Si on C's site near the interface of nitrided SiO2 on the polar faces of 4H-SiC, 0.7 Å into the 4H-SiC from interface 1, the Si face, (0001), of 4H-SiC against nitrided SiO2, at a site bonded to 4 Si by TASK (remark: one site in one model; one charge is only metastable; includes a wider rearrangement of the stack; its rebonding leaves an atom further out short of a bond; the same calculation in HSE06 missed its lab check) => transition level above valence band of 4H-SiC (+3/+2) -1.78 eV